Computed values

| Formula | Symmetry | Functional | Remark | Result |
|---|---|---|---|---|
| Ti4WB2HTe | I4/mcm | r²SCAN | - | volume per atom 12.6 Å³ per atom |
| Ta2AgF12 | P-1 | r2SCAN+D4 | the magnetic order is undecided | magnetic moment 0.07 μ_B/atom |
| TiZnSb | P4/nmm | r²SCAN | - | volume per atom 19.4 Å³ per atom |
| VRuO2F6 | Amm2 | r2SCAN+rVV10 | - | magnetic moment 0.00 μ_B/atom |
| Ru8Ba7O32 | P1 | r²SCAN | the magnetic order is undecided | maximum atomic magnetic moment μ_max 0.79 Bohr magnetons; spontaneous magnetization 0.08 T; Fermi-level spin polarization magnitude 84 %; energy of the lowest non-ferromagnetic order relative to the ferromagnetic state -1 meV per magnetic atom |
| GaBa3N3 (0001) surface | P63/m | r²SCAN | - | surface energy σ 0.43 J/m² |
| LaRhPO | P4/nmm | r²SCAN | - | volume per atom 17.5 Å³ per atom |
| CsK2LiBaMg3F12 | Cmcm | HSE | - | calculated E_gap 7.32 eV |